With MACE-MPA-0 (machine-learned potential), we obtain for BaAuZn2Ga intermetallic (Imm2, No. 44) an E_form of -0.39 eV/atom.

Calculations on titanium tungsten nitride (Ti3WN2) (Imma, No. 74) with PBEsol yield an E_form of -1.18 eV/atom.

Calculations on zirconium vanadium copper germanide (ZrVCu2Ge4) (P4mm, No. 99) with HSE06 (remark: doubtful: it includes the strain energy of another functional's geometry) yield an E_form of -0.32 eV/atom.

Calculations on La5YAu4Li2 (I4mm) with PBEsol yield an E_form of -0.48 eV/atom.

Calculations on Au3Zn intermetallic (Pm-3m, No. 221) with MACE-MPA-0 (machine-learned potential) yield an E_form of -0.12 eV/atom.

Calculations on VPd2Ni intermetallic (P4/mmm, No. 123) with r2SCAN yield an E_form of -0.08 eV/atom.

With LAK, we obtain for ScGe2TaO6 (Amm2, No. 38) (remark: doubtful: it includes the strain energy of another functional's geometry) an E_form of -2.52 eV/atom.

Calculations on Nb6IrPt (Pm-3) with LAK (remark: doubtful: it includes the strain energy of another functional's geometry) yield an E_form of -0.51 eV/atom.

With LDA, we obtain for Ca2LaC2 (R-3m) (remark: doubtful: it includes the strain energy of another functional's geometry) an E_form of 0.51 eV/atom.

With PET-MAD-S 1.6+D3(BJ) (machine-learned potential), we obtain for SrCaF4 (I41/amd) an E_form of -4.30 eV/atom.

With r2SCAN, we obtain for Nb2AlSb3 (P-4m2) an E_form of -0.33 eV/atom.

With r2SCAN, we obtain for potassium tantalum arsenide (KTaAs2) (I-42d, No. 122) an E_form of -0.33 eV/atom.

With HSE06, we obtain for BaGa2 intermetallic (Fd-3m, No. 227) (remark: doubtful: it includes the strain energy of another functional's geometry) an E_form of -0.40 eV/atom.

With HSE06, we obtain for FrYSe2 (R-3m) an E_form of -1.91 eV/atom.

Calculations on ZnSn3 intermetallic (I4/mmm, No. 139) with PBEsol yield an E_form of 0.09 eV/atom.

Calculations on zirconium indium nitride (Zr2In2N) (R-3m, No. 166) with r²SCAN+D3(BJ)-ATM yield an E_form of -1.00 eV/atom.

Calculations on MgAu2Al intermetallic (P63/mmc, No. 194) with SOGGA yield an E_form of -0.51 eV/atom.

Calculations on Mn2FeZn intermetallic (F-43m, No. 216) with MS-B86bl (remark: doubtful: it includes the strain energy of another functional's geometry) yield an E_form of 0.24 eV/atom.

Calculations on BaCa3Te4 (P4/mmm) with PBEsol yield an E_form of -1.64 eV/atom.

Calculations on lanthanum copper germanide (La2Cu3Ge) (Pmm2, No. 25) with AM05 yield an E_form of -0.35 eV/atom.

Calculations on In2AlPAs2 (P3m1) with mBEEF (remark: doubtful: it includes the strain energy of another functional's geometry) yield an E_form of -0.42 eV/atom.

Calculations on ScInSe3 (P21/m) with optB88-vdW yield an E_form of -1.16 eV/atom.

Calculations on InSb3SeTe5 (R3m, No. 160) with PET-OMAD-S (machine-learned potential) (remark: doubtful: it includes the strain energy of another functional's geometry) yield an E_form of -0.18 eV/atom.

Calculations on Cs2HfCl4Br2 (C2/m) with vdW-DF2 yield an E_form of -2.22 eV/atom.